Simulation summary

Formula & Symmetry & Theory & Remark & Bulk modulus K [GPa] \\
\hline
Ti5Co3Al2 & P4/mmm & GGA-PBEsol & doubtful: it relaxed to a cell whose proportions differ from the given one's by over 8% & 144 \\
AlNOZn & Pca2$_1$ & MACE-MPA-0 (machine-learned potential) & - & 155 \\
MnPdTe$_4$ & C2/m & GGA-PBEsol & - & 51 \\
Cs$_2$MgSi & Cmcm & r²SCAN & - & 13 \\
BrCoSe & C2/m & rVV10 & - & 38 \\
A15 Mo$_3$Pt & - & GAM & - & 254 \\
Ir$_4$P$_4$ScTa$_2$Y & Pm & PET-OMAD-S (machine-learned potential) & - & 162 \\
MgPt4Pd4 & I4/mmm & r²SCAN & - & 203 \\
Cs2AcYTe4 & Imm2 & MACE-MPA-0 (machine-learned potential) & - & 24 \\
AuBr$_4$Na$_5$ & C2/m & PET-MAD-S 1.6 (machine-learned potential) & - & 21 \\
K2MnReF12 & R-3m & SevenNet-0 (machine-learned potential) & - & 20 \\
BeCd$_2$SeTe$_2$ & Imm2 & PET-OMat-S (machine-learned potential) & - & 44 \\
AsCd$_4$Cs$_2$Rb$_2$Sb$_3$ & I4mm & r²SCAN & - & 20 \\
ordered Sc$_3$Hf$_{0.5}$Zr$_{0.5}$ & Pmm2 & GGA-PBEsol & - & 68 \\
Ba$_5$Nb$_3$O$_{15}$Ta & P3m1 & MACE-MPA-0 (machine-learned potential) & - & 109 \\
CGaNbTi & P$\bar{6}$m2 & PET-OMAD-S (machine-learned potential) & - & 151 \\